Computed values

[r²SCAN+rVV10] amorphous HfO2 with 6.7 OH/nm², reaction OH* + OctSH → C8H17S* + H2O (OctSH = 1-octanethiol), 2.39 nm² surface unit cell (remark: one patch of a glass that a learned potential made): d_TS(H–O) of the bond formed in the reaction = 1.31 Å, d_TS(Hf–S) of the bond formed in the reaction = 2.83 Å, S–H separation at the saddle point for the bond that breaks = 1.59 Å, Hf–O separation at the saddle point for the bond that breaks = 2.22 Å, lower bound on the magnitude of the imaginary vibrational frequency at the transition state = 765 1/cm, zero-point energy of the transition state less that of the separated reactants = -0.02 eV
[transition-state theory on r²SCAN+rVV10] bare TiN(100) slab, Mo(CO)6 adsorbed on a full inhibitor layer of thiophene (bound by thiophene → C4H3S* + ½ H2; 3.9 per nm²), less one molecule per cell,, 1.78 nm² surface unit cell (remark: not checked against measurements; with estimated vibrations): molecular desorption activation energy from the local Arrhenius slope at 250 °C = 1.11 eV, log₁₀ of the Arrhenius prefactor for desorption of the intact molecule, in s⁻¹, at 250 °C = 18.9, 150 °C rate constant for desorption as the intact molecule, as log10(k/s⁻¹) = 5.7, 250 °C rate constant for desorption as the intact molecule, as log10(k/s⁻¹) = 8.2, 350 °C rate constant for desorption as the intact molecule, as log10(k/s⁻¹) = 9.9
[rev-vdW-DF2//r²SCAN+rVV10] clean W(110), reaction Hf(NMe2)4 → C8H23HfN4* + H* (by C-H scission; Hf(NMe2)4 = tetrakis(dimethylamido)hafnium) at a full inhibitor layer of pentanenitrile (bound by BuCN → C5H8N* + ½ H2; 2.7 per nm²), less one molecule per cell,, 1.48 nm² surface unit cell (remark: not checked against measurements; an unconfirmed saddle): TS energy relative to separated reactants = -0.34 eV, E_TS(inhibited) − E_TS(uninhibited), each at its best site = 2.70 eV
[transition-state theory on rev-vdW-DF2//r²SCAN+rVV10] bare Ru(0001), bis(ethylcyclopentadienyl)ruthenium adsorbed on a full inhibitor layer of butyltrihydroxysilane (bound by Si(nBu)(OH)3 → SiC4H11O3* + ½ H2; 5.1 per nm²), 1.57 nm² cell, gas at 10 Pa (remark: not checked against measurements; with estimated vibrations): log10 θ_mol,eq (fractional, non-reactive) at 250 °C = -9.4
[transition-state theory on optB88-vdW//r²SCAN+rVV10] Cu2O(100) model of the Cu native oxide, with 5.6 bridging OH sites per nm², HfCl4 adsorbed on a full inhibitor layer of bis(dimethylamino)dimethylsilane (bound by SiMe2(NMe2)2 + H* → SiC4H12N* + C2H7N; 1.4 per nm²), less one molecule per cell,, A = 1.43 nm², P = 10 Pa (remark: not checked against measurements; with estimated vibrations): log10 θ_mol,eq (fractional, non-reactive) at 250 °C = 0.0
[ωB97M-V//r²SCAN+rVV10] methylated amorphous SiO2 (a model of SiOCH), with 2.8 Si-CH3 and 1.4 OH per nm², reaction O-H* + Mn(EtCp)2 → O-Mn(EtCp)* + EtCpH (Mn(EtCp)2 = bis(ethylcyclopentadienyl)manganese), 1.45 nm² cell (remark: not checked against measurements; one patch of a glass that a learned potential made; the gas's spin state is unsure; the slab may have a lower form): energy change of reaction from isolated reactants to adsorbed products = -1.38 eV, reaction energy between isolated reactants and isolated products = -0.38 eV, overall reaction energy, separated reactants to separated products (annealed surface) = -0.57 eV
[transition-state theory on rev-vdW-DF2//r²SCAN+rVV10] clean Mo(110), reaction [C3H4F3S]* + MoO2Cl2 → Cl* + [C3H4F3S]MoO2Cl at a full inhibitor layer of CF3C2H4SH (bound by CF3C2H4SH → C3H4SF3* + ½ H2; 5.9 per nm²), A = 1.54 nm², P = 10 Pa (remark: not checked against measurements; from a constrained structure, not a true saddle; its electronic state is in doubt; the top may be a constrained point on the way into the layer; with estimated vibrations): log10 of the net rate per site in s⁻¹ at 250 °C, ignoring competing reactions = -35.6, log10 of the net rate per site in s⁻¹ at 400 °C, ignoring competing reactions = -27.9, log10 of the net rate per site in s⁻¹ at 550 °C, ignoring competing reactions = -22.9
[r²SCAN+rVV10] clean Cu(110), tricarbonyl(trimethylenemethane)ruthenium adsorbed on a full inhibitor layer of aniline (bound by aniline → C6H6N* + ½ H2; 3.7 per nm²), 1.08 nm² surface unit cell: closest approach of the molecule's H to any inhibitor C atom = 2.67 Å, vertical distance of the precursor's Ru above the undisturbed layer's highest heavy atom = 1.5 Å, net Bader charge on the adsorbed molecule = -0.04 e
[rev-vdW-DF2//r²SCAN+rVV10] amorphous InGaZnO4 with 6.9 OH/nm², reaction Ru(dmbd)(CO)3 → RuC9H10O3* (in which its C bonds to the surface's O; Ru(dmbd)(CO)3 = tricarbonyl(2,3-dimethylbutadiene)ruthenium), 1.16 nm² surface unit cell (remark: not checked against measurements; one patch of a glass that a learned potential made; the slab has a lower form): energy change of reaction from isolated reactants to adsorbed products = -0.44 eV
[transition-state theory on r²SCAN+rVV10] hydroxylated ZrO2(-111) in the monoclinic phase, with 4.5 bridging OH/nm², reaction O-H* + HfCp2Cl2 → O-Hf(C5H5)Cl2* + CpH (HfCp2Cl2 = dichlorobis(cyclopentadienyl)hafnium), A = 1.33 nm², P = 10 Pa (remark: this method missed its lab check on sticking probabilities; a higher saddle may lie on the way; a lower path may exist; includes a rearrangement of the surface; other bonds change too): Arrhenius activation energy referenced to the adsorbed state at 250 °C = 0.96 eV, log10 A (s⁻¹), reaction from the adsorbed state, 250 °C = 13.6, log10 k_fwd (k_fwd in s⁻¹, adsorbed reactant) at 250 °C = 4.4
[optB88-vdW//r²SCAN+rVV10] clean Co(0001), reaction [C4H10O3P]* + Ru(tmm)(CO)3 → [C4H10O3P]Ru(tmm)(CO)2* + CO (Ru(tmm)(CO)3 = tricarbonyl(trimethylenemethane)ruthenium) at a full inhibitor layer of butylphosphonic acid (bound by BuPO3H2 → PC4H10O3* + ½ H2; 5.4 per nm²), less one molecule per cell,, 1.47 nm² surface unit cell (remark: not checked against measurements; other bonds change too): reaction energy between isolated reactants and isolated products = 2.60 eV
[rev-vdW-DF2//r²SCAN+rVV10] clean Pt(111), HfCl4 adsorbed on a full inhibitor layer of butanal (bound by butanal → C4H7O* + ½ H2; 5.4 per nm²), 1.67 nm² surface unit cell (remark: not checked against measurements; the adsorbed precursor has a lower state, perhaps behind a barrier; the reference layer relaxed to a lower form): energy change on adsorption of the intact molecule (negative if bound) = -0.33 eV